When the band of the Si-O stretch of O bonded to Hf and Si (mixed with the bend of OH bonded to Si; the higher in wavenumber of 2 such; one mode per cell) at the reacting site after the step Hf-O-H* + SiH(NMe2)3 → Hf-O-SiH(NMe2)2* + HNMe2 (earlier: HfCl4 binds at O-H and loses Cl as HCl, then H2O replaces the grafted group's Cl with OH, releasing HCl (three times)) on α-cristobalite SiO2(101) surface with 4.9 single silanol groups per nm² (lateral cell size 1.6 nm²) is calculated with rev-vdW-DF2 (remark: such values missed their lab check in r2SCAN+rVV10; the product may have lower forms), the harmonic wavenumber is 1037 cm-1.

We ran PBEsol on the band of the bend of CH bonded to two C and two Mo (mixed with the C-C stretch of C bonded to three C and Mo; one mode per cell) at the reacting site after the step Pt(MeCp)Me3 → Pt(MeCp)Me2* + Me* on pristine Mo(110) (lateral cell size 1.1 nm²) (remark: such values missed their lab check in r2SCAN+rVV10; other bonds also changed, which the equation doesn't show; the product may have lower forms) and found that its harmonic wavenumber is 752 cm-1.

When the band of the C-C stretch of CH3 bonded to C (mixed with the rock of CH3 bonded to C; the higher in wavenumber of 2 such; one mode per cell) at the reacting site after the step O-AlMe(OiPr)* + H2O → O-Al(OH)(OiPr)* + CH4 (earlier: AlMe2(OiPr) monomer binds at O-H and loses Me as CH4) on amorphous InGaZnO4 with 6.9 OH per nm² (1.2 nm² cell) is calculated with PBEsol (remark: such values missed their lab check in r2SCAN+rVV10; one small patch, and a learned potential made the glass; the product may have lower forms), the harmonic wavenumber is 1135 cm-1.

When the band of the scissor of SH2 bonded to Zn (3 modes per cell) at the reacting site after the step S-H* + MoO2Cl2 → S-MoO2Cl* + HCl on (110) face of zinc-blende ZnS covered with one H2S per outermost zinc atom, with one in three molecules dissociated into SH and H (lateral cell size 1.2 nm²) is calculated with PBEsol (remark: the product may have lower forms), the harmonic wavenumber (intensity-weighted mean) is 1100 cm-1.

When a gain peak (mostly the O-H stretch of hydrogen-bonded OH bonded to two Hf; the lower in wavenumber of 2 such) in the infrared difference spectrum (after less before, reacting groups only, field normal to the surface, 20 cm-1 line width) of the step O-H* + O-HfCl3* → (O)2HfCl2* + HCl (earlier: HfCl4 binds at O-H and loses Cl as HCl; one surface proton had also moved) on hydroxylated monoclinic HfO2(001), with 7.6 bridging OH per nm² (1.1 nm² cell) is calculated with r2SCAN+rVV10 (remark: such values missed their lab check in r2SCAN+rVV10; the product may have lower forms), the harmonic wavenumber is 3027 cm-1.

When H_i–C_Si in 3C-SiC (3C polytype, charge 0, C3v symmetry, local vibrational mode: the highest of 5, mainly a stretch of C-H) is calculated with r2SCAN (remark: rough, as the stretch pulls hard on its neighbours), the harmonic wavenumber is 2857 cm-1, the harmonic wavenumber (D in place of the defect's H) is 2094 cm-1 and the harmonic wavenumber (¹³C in place of ¹²C at a C 1.10 Å from the defect's H) is 2849 cm-1.

When the band of the Si-N stretch of NH2 bonded to Si (mixed with the motion of the slab's own bonds; 7 modes per cell) at the reacting site before the step N-H* + HfI4 → N-HfI3* + HI on β-Si3N4(0001) with 6.0 NH2 and 6.0 NH per nm² (1.5 nm² cell) is calculated with rev-vdW-DF2 (remark: such values missed their lab check in r2SCAN+rVV10), the harmonic wavenumber (intensity-weighted mean) is 809 cm-1.